First-principles data

[ωB97M(2)//PBE0-D3(BJ)] gas-phase reaction Al(CH3O)(CH3)2 → Al(CH3O) + C2H6 (remark: not checked against measurements): ΔH_r(T = 298 K) = 99.3 kJ mol⁻¹